Simulation summary

C₄H₁₂I₄N₂ (P1̄, No. 2), external pressure of 3 GPa by PBEsol → lowest q = 0 optical phonon frequency ν_opt (minus sign if imaginary) 48.32 1/cm
Sn₃Zn₃Se₅Te (C2/m, No. 12) by PBEsol → heat of formation -0.33 eV atom⁻¹
W4Pd5Pt3 (C2) by r2SCAN → W-site bond length averaged over the 12 nearest neighbours 2.767 Å
In₂MgSiO₆ (R3̄, No. 148) by HSE06 → calculated E_gap 3.81 eV
Zn₃HgS₃Se (P3m1, No. 156) by LDA → heat of formation -0.67 eV atom⁻¹
RbHg2ScTe4 (I222), +1.5% shear strain between [010] and [100] by GLLB-SC → harmonic average of the effective mass of holes over crystal directions 1.329 m0
CoTiHfSi₂ (I4̄m2, No. 119) by MACE-MPA-0 (machine-learned potential) → heat of formation -0.38 eV atom⁻¹
CoAl₃ (Immm, No. 71) by PBEsol+DMFT → largest long-lived d-shell local moment in the paramagnetic state 0.060 Bohr magnetons, largest instantaneous d-shell moment m_inst 1.300 Bohr magnetons, quasi-particle mass in units of the bare band mass 1.159
C₆H₂Br₂N₂O (P2₁2₁2₁, No. 19), external pressure of 4 GPa by r2SCAN+D3(BJ)-ATM → calculated minimum direct band gap 1.880 eV
GaNi₆Mn (P4/mmm, No. 123) by PBEsol+DMFT → calculated E_gap 0.00 eV
Mo₃W₄ (R3̄m, No. 166), (0001) plane strained biaxially by -2.4% by HSE06 → calculated E_gap 0.00 eV
Ba2AgMg4Al3 (P-4m2) by HSE06 → density of states within about 0.2 eV of the Fermi energy 0.468 states/eV per atom
Bi₂SrO₄ (C2/m, No. 12), (100) plane strained biaxially by -3% by r2SCAN+D3(BJ) (remark: doubtful) → harmonic average of the effective mass of holes over crystal directions 1.334 m0
AuPtTaMg (P4/mmm, No. 123) by r2SCAN → calculated E_gap 0.00 eV
SnAl₅Rh₂Y₆Ge₄ (Amm2, No. 38) by PBEsol → heat of formation -0.90 eV atom⁻¹
Al₂Ga₅N₅Sb₂ (R3m, No. 160) by MACE-MPA-0 (machine-learned potential) → Hill shear modulus 23.36 GPa, VRH-averaged elastic modulus E 63.52 GPa, C11 163.4 GPa, C12 69.00 GPa, C13 31.44 GPa, C33 111.7 GPa
SnCdO₃ (R32, No. 155) by PBEsol+D3(BJ) (remark: without LO-TO splitting) → maximum zone-center phonon frequency (no LO-TO splitting) 620 1/cm
NaAg2AlCl6 (R3) by AM05 → harmonic average of the effective mass of holes over crystal directions 2.715 m0
Ni₂Pt₂RuSi₅ (P4mm, No. 99) by r2SCAN → density of states within about 0.2 eV of the Fermi energy 0.370 states/eV per atom
double perovskite Sr2AlTaO6 (Fm-3m), +2% uniaxial strain along [110] by TASK → strong-absorption edge at α = 10 × 10⁴ cm⁻¹ 5.420 eV, optical reflectivity at a wavelength of 589 nm 10.42 %, RI at 589 nm 1.953, optical constant k at λ = 589 nm 0.000, RI at 193 nm 1.899, optical constant k at λ = 193 nm 1.422
NiFr₂H₄ (I4/mmm, No. 139), external pressure of 3 GPa by HSE06+BSE → binding energy E_bind of the lowest momentum-direct exciton 1.593 eV, energy of the first bright exciton 2.064 eV, strong-absorption edge at α = 10 × 10⁴ cm⁻¹ 2.055 eV
NiCoFe₂Mn (Fmm2, No. 42), uniaxially strained by -1% along [010] by HSE06 → magnetic moment 2.35 μB per atom
SnZrAg₂Y₂S₈ (C2/m, No. 12) by SCAN+rVV10 → heat of formation -1.41 eV atom⁻¹
Al₂Li₂SeS₃ (P1, No. 1), P1 ordered phase, 58% dissimilar pairs by BLYP (remark: doubtful: it includes the strain energy of another functional's geometry) → configurational energy (C2 ordering taken as zero) 75.74 meV per atom